According to DD-PBE0 on HSE06 geometries, the complex formed by a substitutional Au dopant and a substitutional C dopant in Si (charge 0, spin 1/2, about Cs symmetry, nucleus: Si with 4 Si at 2.35 to 2.38 Å, 7.63 Å from the atom with the most spin, mean of 2 alike) (remark: the isotropic part lacks core polarization) has a Fermi-contact hyperfine coupling a for silicon-29 of -11.5 MHz and an axial component b of the ²⁹Si hyperfine tensor (A∥ = a + 2b) of -2.08 MHz.